Computed values

We ran HSE06 on hexagonal YGaO3 (P63cm, #185) and found that its theoretical max. energy gap near EF is 4.781 eV and its theoretical energy gap between occupied and unoccupied states is 4.781 eV. We ran r2SCAN on a (10-10)-oriented surface of Mg-Pt-Pd-Ga compound Mg3PtPd2Ga3 (P-62m, #189) (thickness t = 12.0 Å) and found that its vacuum work function is 4.0 eV. When In2Ga3Al2N7 (Cm) is calculated with r2SCAN, the unit-cell parameter a is 10.81 Å, the lattice constant b is 3.244 Å and the c is 9.756 Å. When cesium zinc silicide (Cs2ZnSi) (Cmcm, #63) is calculated with r2SCAN, the unit-cell parameter a is 11.64 Å, the lattice constant b is 7.878 Å and the c is 6.651 Å.